With HSE06 ΔSCF on r2SCAN geometries, we obtain for the carbon-carbon pair (C_O–C_O) in α-quartz SiO2 in P3221 (charge 0, atom: Si with 3 O at 1.60 to 1.63 Å and 1 C at 1.86 Å, 1.9 Å from the defect) (remark: such values missed their lab check; the frozen core may make Si's shifts 10 to 20% too large) an EB(Si 2p) − EB(Si 2p, perfect crystal) of -0.84 eV.

Calculations on dissociative electron capture by gaseous GeF2Cl to give GeFCl + F⁻ with ωB97M-V//ωB97X-D3(BJ) (remark: not checked against measurements) yield an Eth (thermochemical, 0 K) of -0.37 eV.

Calculations on the gas-phase dissociative ionization e⁻ + Te(OH)(OMe) → Te(OH) + OCH3⁺ (rearranged) + 2 e⁻ with r2SCAN-D4//ωB97X-D3(BJ) (remark: not checked against measurements) yield an Eth (thermochemical, 0 K) of 9.62 eV.

With r2SCAN on HSE06 geometries, we obtain for La on Hf's site next to a vacancy of O in monoclinic HfO2 in P21/c (charge -2, spin 1/2, on the O site with 3 Hf at a mean 2.08 Å, about C1 symmetry, nucleus: O with 4 Hf at 2.15 to 2.31 Å, 3.96 Å from the atom with the most spin) (remark: in a test radical the isotropic part was over 25% off the all-electron value) an isotropic hyperfine interaction with the oxygen-17 nucleus of -8.50 MHz and a ¹⁷O anisotropic hfi parameter (A∥ − a)/2 of -1.85 MHz.

With r2SCAN with HSE06 band edges, we obtain for Au on C's site in C in Fd-3m (with the pure elements as reservoirs) (remark: not converged with the cell's size; not checked against measurements) a formation energy with the Fermi level at midgap of 15.43 eV and a favored charge state for the Fermi level at the gap center of 0.00 e.

Calculations on the etch step F2(g) → F (on a further Si and a further Si) + F (on the site's neighbour Si), with the surface's Si-Si parted (the first reaction of F2 near the Si-Si dimer bond of (*Si)2(*SiF)SiF; biaxially strained by -2%) on F-Si(100) surface (2×1, 1 F on each dimer atom) (simulation cell of 1.14 nm²) with r2SCAN+rVV10 (remark: not checked against measurements) yield an E_ads = E(surface + reactant) − E(surface) − E(reactant) of -0.14 eV and a product energy minus the sum of the isolated reactant energies of -6.74 eV.

Calculations on orthorhombic Pca2_1 ZrO2 with Y and Ge on 12.5% and 6.25% of the cation sites and compensating V_O on 3.12% of the O sites (no applied stress, one SQS realization with cell contents Zr26Y4Ge2O62) with r2SCAN+rVV10 (remark: not checked against measurements; the polar phase is strongly distorted) yield a mean optical dielectric constant of 4.80.

Calculations on an interstitial metal impurity, Mo, in hydrogenated amorphous Si with 10 at.% H (EF at midgap) with r2SCAN+rVV10 on r2SCAN geometries (remark: not checked against measurements; a learned potential made the glass; no lower charge was tried) yield an energetically favoured charge state of 0.00 e.